DFT results

formula & case & method & remark & result \\
\hline
third TS of H3PO4-promoted hydrolytic Si–N bond scission in aqueous SiH(OH)2-NHSiH3 (a molecular model of silicon nitride) & 3 further explicit waters, etchant at 1 mol/L, associative path; at this point: Si-N breaks & ωB97M-V/SMD//B3LYP-D4 & - & Wiberg index of the scissile Si–N bond to the leaving group 0.18; q_IAO(central Si) 1.64 e; q_IAO(leaving N) -0.98 e \\
single Na atom on a suspended 1T-PtSe2 monolayer containing a single Pt vacancy & relaxed adsorption geometry, approach from above & r²SCAN+rVV10 & this method missed its lab check & vertical displacement from the sheet midplane, upward positive 2.79 Å \\
RuCp2 adsorbed on 4H-SiC(0001), with one OH on each top Si atom & undissociated, 1.02 molecules/nm² & r²SCAN+rVV10 & not checked against measurements; an idealized termination & binding energy to the surface (negative if bound) -0.55 eV \\
aluminium nitride & aluminum–nitrogen divacancy, charge -2, atom: Al with 3 N at 1.90 to 1.91 Å, 1.8 Å from the defect & r²SCAN ΔSCF & such values missed their lab check, which had only other elements & change in aluminum 2p binding energy from its perfect-crystal value -0.70 eV; Al 2p initial-state CLS vs. defect-free bulk -0.25 eV; final-state contribution to the Al 2p core-level shift relative to the perfect crystal -0.45 eV \\
amorphous InGaZnO4 & O atom (bonded to 2 In and 1 Ga; 2.48 Å from the defect) at interstitial H (charge -1; as H on metal; nearest metals In at 1.7 Å, Ga at 1.9 Å, Ga at 2.9 Å, In at 3.4 Å and In at 3.5 Å) & HSE06 on r²SCAN geometries & such values missed their lab check; a learned potential made the glass; usually not the lowest form at this charge & ¹⁷O QCC (C_Q) 5.90 MHz \\
amorphous MoO3 with 4.1 OH/nm² (model of the native oxide on Mo) & reaction Ru(EtCp)2 → C14H17Ru* + H* (by C-H scission; Ru(EtCp)2 = bis(ethylcyclopentadienyl)ruthenium), A = 1.46 nm² per cell & HSE06-D3(BJ)//r²SCAN+rVV10 & not checked against measurements; its electronic state is in doubt; one patch of a glass that a learned potential made & reaction energy to the adsorbed products, relative to the separated reactants -1.79 eV \\
amorphous In-Ga-Zn-O (In:Ga:Zn = 5:1:3) & In atom (neighbours O at 2.04, 2.05, 2.05, 2.24 and 2.51 Å; nearest metal Ga at 3.22 Å; 2.28 Å from the defect) at an O vacancy (charge +2; the missing O was bonded to 3 In and 1 Zn; nearest metals In at 2.3 Å, In at 2.7 Å, Zn at 2.7 Å, In at 2.8 Å and In at 3.4 Å) & LAK ΔSCF on r²SCAN geometries & not checked against measurements; a learned potential made the glass; includes a lasting rearrangement of the glass; without the cell's charged background, about 0.2 eV higher per unit of positive charge & In 3d binding energy relative to the average for indium in the defect-free film 0.14 eV \\
wurtzite AlN with Zn on 8.33% of the cation sites and Si on 8.33% of the cation sites & (0001) film at +3% biaxial strain, one quasi-random Al40Zn4Si4N48 cell & DFT (LDA) & the same calculation in r2SCAN+rVV10 missed its lab check & thickness coupling coefficient kt² 15.9 % \\
interstitial N at the coincidence interface of Si-terminated NiSi2(111) with Ti-terminated TiN(111) & one impurity atom per 0.88 nm², near-coincidence match of 7:12 surface cells, in-plane rotation 10.9°, misfit accommodated by straining TiN -2.8% and -2.8% & DFT-PBEsol & the same calculation in r2SCAN missed its lab check; an idealized interface, with no sites tried inside the TiN; the conductor would break within itself first & solute-induced change in the work of separation per solute atom in the Rice-Wang model, solute on the TiN side after fracture (negative = embrittling) -1.74 eV \\
O3* → O2* + O* on Rh(111) precovered with 6.0 Cl/nm² & in-plane cell area 1.01 nm² & r²SCAN+rVV10//rev-vdW-DF2 & the same calculation in rev-vdW-DF2 missed its lab check on clean surfaces' barriers; an adsorbed state may be short-lived; it may split as it lands; the saddle has no imaginary mode on a rigid slab; the saddle is mainly another motion than the bond's breaking; the slab's lower magnetic state isn't used & intrinsic activation energy of the surface step, from the adsorbed reactant 0.12 eV \\
fcc Al(111) under a thin melt-quenched SiO2 layer deposited with about 4 extra O atoms per nm² & overlayer of 42 atoms/nm², configurational average (n = 2), 111 Å² surface supercell & DFT-r2SCAN & not checked against measurements; a learned potential made the layer & fraction of reflected electrons with conserved in-plane wavevector 0.32; electron interband reflection coefficient 0.10 \\
amorphous oxide of In and Zn in the atomic ratio 1:3 & O atom (bonded to 1 In and 4 Zn; 3.32 Å from the defect) at an O vacancy holding one H (charge +1; as H on metal; the missing O was bonded to 1 In and 3 Zn; nearest metals Zn at 1.9 Å, Zn at 2.0 Å, In at 2.3 Å, Zn at 2.4 Å and Zn at 3.1 Å) & LAK on r²SCAN geometries & such values missed their lab check; a learned potential made the glass & ¹⁷O QCC (C_Q) 2.32 MHz \\
gas-phase ion-pair formation e⁻ + InMe(NHMe) → In(NHMe)⁺ + CH3⁻ + e⁻ & - & PBE0-D3(BJ)//ωB97X-D3(BJ) & not checked against measurements & thermochemical threshold at 0 K 8.06 eV \\
germanium & Mg in an interstitial position, q = +2, without phonon-carrier scattering & PBEsol (partly with r²SCAN force constants) + T-matrix and Boltzmann transport & the same calculation in r2SCAN missed its lab check on dopants that give free carriers; the host's gap nearly or wholly closes in this functional & lattice contribution to the thermal conductivity at 300 K with 1 × 10¹⁷ defects per cm³ 49.9 W/m·K; lattice thermal conductivity at 300 K for a defect concentration of 1 × 10¹⁸ cm⁻³ 49.8 W/m·K; lattice heat conductivity for 1 × 10¹⁹ defects per cubic centimeter at 300 K 48.5 W/m·K; 300 K lattice thermal conductivity at a defect density of 1E20 cm-3 41.1 W/m·K; phonon thermal conductivity at 300 K and a defect density of 1 × 10²¹ cm⁻³ 26.3 W/m·K \\
sinoite (disilicon dinitride oxide) & Zn substituting for Si, charge 0, spin 1, about C1 symmetry, nucleus: O with 2 Si at 1.61 to 1.64 Å, 2.66 Å from the atom with the most spin & PBEsol on HSE06 geometries & - & isotropic part of the ¹⁷O hyperfine tensor -2.60 MHz; ¹⁷O dipolar hyperfine coupling T (A∥ = a_iso + 2T) -1.99 MHz; electric quadrupole interaction constant eQV_zz/h of O-17 -4.74 MHz; Voronoi atomic spin population ρ 0.023 electrons \\
amorphous HfO2 surface with an OH density of 6.7 nm⁻² & reaction Hf(NMe2)4 → HfC8H24N4(H)* (in which the surface's O-H bond parts, with what it took from the surface in brackets; Hf(NMe2)4 = tetrakis(dimethylamido)hafnium) at a full inhibitor layer of 2,2,6,6-tetramethyl-3,5-heptanedione (enol) (bound by Hthd + OH* → C11H19O2* + H2O; 1.7 per nm²), surface cell area 1.19 nm², p = 10 Pa & transition-state theory on ωB97M-V//r²SCAN+rVV10 & not checked against measurements; one patch of a glass that a learned potential made; the product can fall back, so it assumes a further step that takes 1 s; with estimated vibrations & log10(r_net / s⁻¹) per site at 150 °C, competing reactions neglected -15.5; log10(r_net / s⁻¹) per site at 250 °C, competing reactions neglected -15.7; log10(r_net / s⁻¹) per site at 350 °C, competing reactions neglected -16.5 \\